Calculated properties

an excess hydrogen atom in a-WN (average over simulation cells, zero-point energy not included) was studied in r2SCAN (remark: not checked against measurements; a learned potential made the glass), where its incorporation energy per atom at the most stable site (H2 gas reference) equals -0.35 eV.
Within PBEsol, In-Y co-doped wurtzite AlN with 4.17% In and 4.17% Y on the cation sites (zero stress, single Al44In2Y2N48 SQS, monodomain state) (remark: not checked against measurements) is found to have an elastic constant C11 of 345 GPa, an elastic constant C12 of 135 GPa, an elastic constant C13 of 110 GPa, an elastic constant C33 of 323 GPa and an elastic constant C44 of 101 GPa.
A Zn atom (neighbours O at 1.97, 2.02 and 2.03 Å; nearest metal Zn at 2.79 Å; 1.73 Å from the defect) with the most spin in its sphere at an O vacancy (charge +1; the missing O was bonded to 1 In and 2 Zn; nearest metals Zn at 1.7 Å, Zn at 2.0 Å, In at 2.4 Å, In at 3.4 Å and Zn at 3.6 Å) in amorphous indium zinc oxide with an atomic In:Zn ratio of 1:1 was studied in r2SCAN (remark: a learned potential made the glass; the structure isn't a minimum in HSE06; it may ionize in a larger cell; this form is never the stable one in HSE06), where its site-projected s spin magnetisation (PAW sphere) equals 0.083 electrons, its atomic p spin population (PAW sphere) equals 0.063 electrons and its d spin density integrated over the atom's PAW sphere equals -0.005 electrons.
Within r2SCAN ΔSCF on r2SCAN+rVV10 geometries, a C atom (bonded to 2 H, O and C) of intact adsorbed EtOH on clean Rh(111) surface (at a coverage of 1.01/nm²) (remark: not checked against measurements) is found to have a core-level C 1s binding-energy shift (relative to C bonded to 2 H, O and C in gaseous EtOH, after adding the adsorbate-free surface's work function) of -0.98 eV, an initial-state part of the C 1s shift (relative to C bonded to 2 H, O and C in gaseous EtOH, after adding the adsorbate-free surface's work function) of 1.48 eV and a final-state (screening) part of the C 1s shift (relative to C bonded to 2 H, O and C in gaseous EtOH, after adding the adsorbate-free surface's work function) of -2.46 eV.
Within ωB97X-D3(BJ), the transition state of the gas-phase ligand exchange Ru(C2H5)Cp(CO)2 + Al(CH3)3 → Ru(CH3)Cp(CO)2 + Al(C2H5)(CH3)2 (step 2 of 2 along the singlet reaction coordinate) is found to have a Ru-C internuclear distance for the bond broken in going from reactants to products of 2.51 angstrom, a Ru-C Mayer bond order (bond broken by the reaction) of 0.37, an Al-C internuclear distance for the bond broken in going from reactants to products of 2.31 angstrom, an Al-C Mayer bond order (bond broken by the reaction) of 0.33, a Ru-C internuclear distance for the bond formed in going from reactants to products of 2.18 angstrom and a ruthenium-carbon bond order from Mayer analysis for the bond that the reaction forms of 0.80.
Within B2GP-PLYP-D3(BJ)//ωB97X-D3(BJ), the gas-phase dissociative ionization e⁻ + MnMe → Mn + CH3⁺ + 2 e⁻ (remark: not checked against measurements; a ground state's spin is unsure) is found to have a 0 K thermochemical limit for the reaction of 11.00 eV.
Within r2SCAN, vacancy-compensated antipolar Pbca-Hf0.5Zr0.5O2 (3.12 cation% Ga, 3.12 cation% Sc, 1.56% of O sites vacant) (unstressed, disorder represented by a single Hf15Zr15GaScO63 quasirandom cell) (remark: not checked against measurements) is found to have a shortest lattice parameter of the pseudocubic cell of 5.023 angstrom, a length of the middle pseudocubic axis of 5.082 angstrom and a largest pseudocubic lattice parameter of 5.236 angstrom.
Within a collision-limit estimate on PBE0-D3(BJ), the gas-phase reaction BiEt3 → BiEt2 + Et (remark: not checked against measurements) is found to have a log₁₀ of the upper-bound high-pressure-limit rate coefficient in s⁻¹ at 200 °C of -1.2, a log₁₀ of the upper-bound high-pressure-limit rate coefficient in s⁻¹ at 300 °C of 2.5 and a log₁₀ of the upper-bound high-pressure-limit rate coefficient in s⁻¹ at 400 °C of 5.1.
Within transition-state theory on rev-vdW-DF2//r2SCAN+rVV10, the reaction C3H9OSi* + H2 → C3H10OSi + H* at a full inhibitor layer of (dimethylamino)trimethylsilane (bound by SiMe3(NMe2) + H* → SiC3H9* + C2H7N; 3.0 per nm²) on hydroxylated monoclinic ZrO2(-111) with 4.5 bridging OH nm⁻² (surface cell area 1.33 nm², p = 10 Pa) (remark: r2SCAN+rVV10 missed its lab check on layers' densities and losses) is found to have an Arrhenius activation energy of the gaseous product's desorption step, 250 °C of 0.85 eV and a log10 of the desorption rate constant of the gaseous product in s⁻¹ at 250 °C of 9.8.
The reaction MeSH → SMe* + H* (by S-H scission; MeSH = methanethiol) on amorphous HfO2 surface with an OH density of 6.7 nm⁻² (cell footprint 1.19 nm²) was studied in optB88-vdW//r2SCAN+rVV10 (remark: not checked against measurements; one patch of a glass that a learned potential made; other bonds change too), where its energy change from isolated reactants to adsorbed products, surface annealed equals -0.62 eV.
A Cl atom (bonded to 3 Cu of the surface) of reacted POCl3 (split into Cl2OP (on Cu) and Cl (on Cu)) on clean Cu(111) surface (at a coverage of 1.14/nm²) was studied in PBEsol ΔSCF on r2SCAN+rVV10 geometries (remark: not checked against measurements; other products may be lower), where its Cl 2p3/2 binding energy shift relative to Cl bonded to P in gas-phase POCl3 (work function of the adsorbate-free surface added) equals -3.88 eV.
the second intermediate (IM2) in the aqueous-phase, HF-promoted hydrolysis of the Si-N bond of silicon nitride modeled as the cluster Si(NH2)3-NHSiH3 (3 further explicit waters, etchant at 1 mol/L, associative path; at this point: adduct) was studied in ωB97M-V/SMD//B3LYP-D4, where its Si-N WBO (bond to leaving group) equals 0.72, its IAO charge on the central Si atom equals 1.72 e, its charge of the departing N atom in the intrinsic atomic orbital basis equals -1.19 e and its Wiberg index of the Si–O bond just formed equals 0.53.
Within scalar-relativistic CCSD(T), an isolated pair of neutral Y and Ir atoms (lowest electronic state found, relative to the separate atoms) (remark: not checked against measurements; lacks spin-orbit coupling, which matters here) is found to have a potential energy of interaction with the atoms 1.8 Å apart of -2.121 eV and a potential energy of interaction with the atoms 2 Å apart of -4.885 eV.
Within HSE06, As on N's site next to a vacancy of N in wurtzite GaN (space group P63mc) (charge 0, spin 1/2, about Cs symmetry, nucleus: Ga with 4 N at 1.94 to 1.95 Å, 3.2 Å from the atom with the most spin, mean of 2 alike) (remark: the isotropic part lacks core polarization) is found to have a ⁶⁹Ga A-tensor eigenvalue of least magnitude of 40.3 MHz, an intermediate-magnitude principal value of the ⁶⁹Ga hyperfine tensor of 40.6 MHz and a largest-magnitude principal value of the ⁶⁹Ga hyperfine tensor of 47.1 MHz.
Within B3LYP-D4/C-PCM, the first transition state in the aqueous cleavage of the V-O bond of VO(OH)2-OVO(OH)2 (a cluster model of V2O5) by F⁻ (3 further explicit waters, etchant at 1 mol/L, a path on which the metal first binds the new group; at this point: V-F forms and H transfer) is found to have a length of the V–O bond to the leaving group of 1.778 angstrom, an abs(ν_imag) of 178 cm⁻¹, a forming V–F bond distance of 2.344 angstrom and an angle between the incoming and leaving groups at the reaction center of 80 °.
Within LDA, Y-doped rutile TiO2 with 2 Y replacing Ti and 1 O vacancy per 8 formula units (most stable of the configurations considered, (110) layer coherent with RuO2, sp. gr. Cm, a ≤ b (ideal rutile axes), single domain at 0 K, cell shape and volume fixed) (remark: the same calculation in r2SCAN+rVV10 missed its lab check; the rutile cell is partly reconstructed; for one orientation of the dopants; the cell is polar, so this may be a frozen ferroelectric's response; undoped rutile TiO2 comes out much too soft) is found to have a static relative permittivity εr (lowest principal value) of 14.3, an intermediate principal static dielectric constant of 36.7 and a maximum principal static relative permittivity of 48.2.